First-principles data

| Formula | Space group | Case | Method | Remark | Result |
|---|---|---|---|---|---|
| the reaction Ni(CH3C(O)CHC(CH2)O)* → Ni* + CH3C(O)CHC(CH2)O* on Ni(111) | - | - | RPBE//rev-vdW-DF2 | - | barrier height from the adsorbed reactant to the transition state 0.92 eV |
| single N-for-O substitution in an amorphous oxide with cation composition In:Ga:Zn = 10:1:1 | - | at an O site originally bonded to Ga at 1.87 Å, In at 2.19 Å, In at 2.31 Å | HSE06 (relaxed in HSE06) | a learned potential made the glass; not checked against measurements, and a related check on crystals missed; one site in one model | effective U of the defect 0.60 eV |
| amorphous Al2O3 with 7.2 OH per nm² | - | reaction O-H* + MoO2Cl2 → O-MoO2Cl* + HCl at a full inhibitor layer of butyl(dimethylamino)dimethylsilane (bound by SiMe2(nBu)(NMe2) + H* → SiC6H15* + C2H7N; 2.7 per nm²), 1.11 nm² cell, gas at 10 Pa | transition-state theory on optB88-vdW//r2SCAN+rVV10 | not checked against measurements; one patch of a glass that a learned potential made; the slab has a lower form; with estimated vibrations | Arrhenius E_a of the reaction from the adsorbed state at 400 °C 1.76 eV; log10[k(400 °C)/s⁻¹] for the adsorbed precursor state reacting -1.8; log10 of the reverse rate constant in s⁻¹ at 400 °C 11.1; decadic logarithm of the reaction probability per incident molecule at 400 °C -15.1 |
| gaseous MgCpMe | - | - | PBE0-D3(BJ) | - | shortest Mg-C bond in the coordination sphere of the central atom 2.077 Å; maximum Mg-C distance between the central atom and its ligands 2.326 Å; intrinsic atomic orbital charge on the central Mg 1.55 e; central-atom Mg charge from Bader charge analysis 1.62 e |
| cleavage of the Si-N bond in Si(NH₂)F₂-N(SiH₃)₂ (a Si3N4 model cluster) by aqueous F⁻ | - | 3 further explicit waters, etchant at 1 mol/L, an alternative to the lowest path found, associative path | DLPNO-CCSD(T)/CBS//B3LYP-D4 plus ωB97M-V/SMD solvation | this method missed its lab check; ωB97M-V's Si-N barriers are far below those from measured etch rates | largest free energy barrier at 25 °C measured from the reactants or any preceding minimum 76.4 kJ mol⁻¹ |
| gaseous Sc(NH2) | - | name: amidoscandium | ωB97M-V//ωB97X-D3(BJ) | - | Sc 3d component of the MO hosting the attached electron after geometry relaxation of the anion 66 %; Sc 4s component of the MO hosting the attached electron after geometry relaxation of the anion 11 %; fraction of the excess-electron orbital not spanned by the occupied free-atom shells at the anion equilibrium geometry 23 %; rms radius of the anion orbital holding the extra electron after geometry relaxation 1.6 Å |
| Lu/Nb co-substituted Pca2₁ HfO₂ (Lu on 3.12% of cation sites, Nb on 3.12% of cation sites) | - | stress-free, one quasi-random Hf30LuNbO64 cell | GGA-PBEsol | not checked against measurements | mean optical dielectric constant 5.19 |
| 4H-SiC | P63mc | Se on C's site, 4H polytype, hexagonal (h) C site, neutral | HSE06 | from a small supercell, whose images affect the defect strongly | distance between Se and its 3 nearest Si neighbours 2.23 Å; spring constant along the Se–Si axis for each of the 3 nearest Si atoms 11.8 eV/Å²; 4th shortest Se–Si interatomic distance 2.43 Å; spring constant along the line from selenium to the 4th closest silicon atom 3.8 eV/Å² |
| interstitial H in amorphous InGaZnO4 (cooled at 270 K/ps) | - | 168-atom sample no. 8 | r2SCAN + transition-state theory | a learned potential made the glass; the activation energy is too high, to judge by measurements | activation energy of the defect diffusion coefficient, charge +1, 100–400 °C 1.04 eV; log10 D_0 (cm²/s), q = +1, 100–400 °C -2.3 |
| adsorbate-free Cu (111) facet | - | C atom (bonded to 2 H, O and C) of intact adsorbed BuOH, coverage 1.14 per nm² | PBEsol ΔSCF on r2SCAN+rVV10 geometries | not checked against measurements | core-level C 1s binding-energy shift (relative to C bonded to 2 H, O and C in gaseous BuOH, after adding the adsorbate-free surface's work function) -0.81 eV |
| (0001) face of beta-Si₃N₄ carrying 6.0 NH₂ sites and 6.0 NH sites per nm² | - | band of the symmetric N-H stretch of weakly hydrogen-bonded NH2 bonded to Si (5 modes per cell) at the reacting site before the step N-H* + Hf(NMe2)4 → N-Hf(NMe2)3* + HNMe2, 1.5 nm² cell | GGA-PBEsol | - | average length of the bonds undergoing the stretching vibration 1.023 Å |
| gas-phase reaction Mg(OSiMe3)2 → Mg(OSiMe3) + OSiMe3 | - | - | a collision-limit estimate on CCSD(T)//PBE0-D3(BJ) | not checked against measurements | upper limit of log10 k∞ (k∞ in s⁻¹) at 200 °C -35.2; upper limit of log10 k∞ (k∞ in s⁻¹) at 300 °C -25.7; upper limit of log10 k∞ (k∞ in s⁻¹) at 400 °C -19.0 |
| gas-phase dissociative ionization e⁻ + SH(NEt2) → S(NEt2) + H⁺ + 2 e⁻ | - | - | PBE0-D3(BJ)//ωB97X-D3(BJ) | not checked against measurements | thermodynamic threshold energy at 0 K 16.40 eV |
| the gas-phase reaction GaH3(CO) → GaH3 + CO | - | - | a collision-limit estimate on CCSD(T)//PBE0-D3(BJ) | not checked against measurements | upper limit of log10 k∞ (k∞ in s⁻¹) at 200 °C 12.8 |
| wurtzite GaN | P63mc | P on Ga's site, charge +2, C3v symmetry, local vibrational mode: the 3rd highest of 5, mainly a stretch of N-P | PBEsol at r2SCAN's lattice | may lie within the host's longitudinal optical band | ω_harm 767 cm-1 |
| gaseous SbMe2(NHtBu) | - | - | PBE0-D3(BJ) | - | shortest Sb-C bond in the coordination sphere of the central atom 2.147 Å; maximum Sb-C distance between the central atom and its ligands 2.161 Å; Sb-N internuclear separation (center-ligand) 2.041 Å; intrinsic atomic orbital charge on the central Sb 0.87 e; central-atom Sb charge from Bader charge analysis 1.27 e |
| single N-for-O substitution in an amorphous oxide with cation composition In:Ga:Zn = 1:3:2 | - | at an O site originally bonded to Ga at 1.85 Å, In at 2.09 Å, In at 2.09 Å, Fermi level at the conduction band minimum, against ½N2 and ½O2 | DD-PBE0 | a learned potential made the glass; not checked against measurements, and a related check on crystals missed; a single hole may be bound too weakly; one site in one model | E_f (q = 0) 4.75 eV |
| phosphosilicate glass with one P to eight Si (modelled as Si32P4O74) | - | one NH3 molecule, at one cell's bottleneck, in a ring of 7 Si and 7 O atoms, centred 2.44 Å from the nearest atom of the undisturbed glass, closest contact H to O 2.03 Å, at the transition state | r2SCAN+rVV10 | the glass is a bond-switching model | 7th highest harmonic vibrational wavenumber of the guest in the rigid glass 440 cm-1; 8th highest harmonic vibrational wavenumber of the guest in the rigid glass 350 cm-1; 9th highest harmonic vibrational wavenumber of the guest in the rigid glass 310 cm-1; 10th highest harmonic vibrational wavenumber of the guest in the rigid glass 270 cm-1; 11th highest harmonic vibrational wavenumber of the guest in the rigid glass 250 cm-1 |
| TaN | Fm-3m | randomly placed N vacancies, 12.0 per 100 lattice sites, or 24% of the N sites | GGA-PBEsol | the perfect host distorts too | shortest N–N distance 2.79 Å; d_min(N–Ta) 2.08 Å; shortest Ta–Ta distance 2.80 Å |
| the gas-phase ion-pair formation e⁻ + ZrMeCl3 → ZrCl3⁺ + CH3⁻ + e⁻ | - | - | r2SCAN-D4//ωB97X-D3(BJ) | not checked against measurements | thermodynamic threshold energy at 0 K 10.75 eV |
| LaCl₃ (10-10) surface | - | reaction La(hfac)* + 2 Cl* → La vacancy + LaCl2(hfac)(g) at a top La atom (originally bonded to 8 Cl), 1.96 nm² cell | ωB97M-V//r2SCAN+rVV10 | not checked against measurements | etch product desorption energy 4.99 eV |
| amorphous In-Ga oxide (In:Ga = 1:2) | - | In atom (bonded to 6 O at 2.05 to 2.24 Å), defect-free, quenched sample 2 | LAK on r2SCAN geometries | such values missed their lab check, which had only other elements; a learned potential made the glass; the sign means little, as η is near 1 | C_Q (e²qQ/h) of ¹¹⁵In -182 MHz |
| gas-phase reaction ZnH(SMe) → Zn + MeSH | - | - | ωB97M(2)//PBE0-D3(BJ) | not checked against measurements | ΔH‡ (298 K), one step 269.2 kJ mol⁻¹ |
| ScAl₃ | #221 | P trapped at a vacancy of Sc, P next to 8 Al and 1 Sc, including the vacancy's formation, P taken from P2 gas, removed Sc referred to the pure element | r²SCAN | not checked against measurements | solution energy E_sol excluding zero-point energy 2.07 eV; dissolution energy including zero-point vibrational energy 2.09 eV |
| L12 LiAl₃ | - | - | RPBE + Boltzmann transport with electron-phonon scattering | the same calculation in r2SCAN missed its lab check | ρ_ph(295 K) 5.04 μΩ·cm; EMFP at 295 K (ρλ product / phonon-limited resistivity) 16.2 nm |
| reaction MoF₅(OH)(g) + e⁻ → MoF₅(g) + OH⁺(g) + 2e⁻ | - | - | r2SCAN-D4//ωB97X-D3(BJ) | not checked against measurements | thermodynamic threshold energy at 0 K 16.16 eV |
| non-crystalline HfO₂ with 6.7 surface OH groups per square nanometer | - | reaction O-H* + Hf(NMe2)4 → O-Hf(NMe2)3* + HNMe2 (Hf(NMe2)4 = tetrakis(dimethylamido)hafnium) at a full inhibitor layer of 1,2,4-triazole (bound by triazole + OH* → C2H2N3* + H2O; 4.2 per nm²), less one molecule per cell,, 1.19 nm² cell, gas at 10 Pa | transition-state theory on ωB97M-V//r2SCAN+rVV10 | not checked against measurements; from a constrained structure, not a true saddle; one patch of a glass that a learned potential made; the top may be a constrained point on the way into the layer; with estimated vibrations | Arrhenius E_a of the reaction from the adsorbed state at 250 °C 0.51 eV; log10[k(250 °C)/s⁻¹] for the adsorbed precursor state reacting 8.2; log10 of the reverse rate constant in s⁻¹ at 250 °C 3.9; decadic logarithm of the reaction probability per incident molecule at 250 °C -6.5 |
| adsorbed CH₃ on Si-terminated C54-TiSi₂(111) | - | - | rev-vdW-DF2 | - | change in zero-point energy upon adsorption 0.15 eV; q_Bader(ads) -0.66 e; change in work function due to adsorption of one adsorbate per 1.36 nm² -0.23 eV; largest harmonic frequency of the adsorbed species 3027 cm-1 |
| In-site Hf with added H close to the a-HfO₂/a-In₃GaZn₂O₈ interface | - | 3.1 Å into the amorphous In3GaZn2O8 from interface 1 | HSE06 | one site in one model; not checked against measurements | reaction energy of passivation with H₂ as the atomic reservoir, E_F at midgap of amorphous In₃GaZn₂O₈ (negative if exothermic) -1.33 eV |
| adsorbate-free Ru (0001) facet | - | C atom (bonded to O and W, and to 3 Ru of the surface; one of 2 alike) of intact adsorbed W(CO)6, coverage 0.99 per nm² | PBEsol ΔSCF on r2SCAN+rVV10 geometries | its lab check passed, but had no case like this; at best metastable, as a reacted form is lower | C 1s BE (vs. E_F, one-point calibration to experiment) 285.28 eV |
| Zn on Ta's site in amorphous Ta2N | - | mean over sites | r²SCAN | not checked against measurements; a learned potential made the glass; only 1 site gave a value; sites were chosen for an easy hop of the host's atom | binding energy with an adjacent tantalum vacancy, positive when binding is favorable 0.32 eV |
| non-crystalline In–Ga–Zn oxide with [In]:[Ga]:[Zn] = 3:1:2 | - | In atom (bonded to 5 O; 2.97 Å from the defect) at interstitial H (charge -1; as H on metal; nearest metals In at 1.7 Å, Ga at 2.9 Å, In at 3.0 Å, In at 3.4 Å and In at 3.4 Å) | LAK on r2SCAN geometries | such values missed their lab check, which had only other elements; a learned potential made the glass; usually not the lowest form at this charge | C_Q (e²qQ/h) of ¹¹⁵In -209 MHz |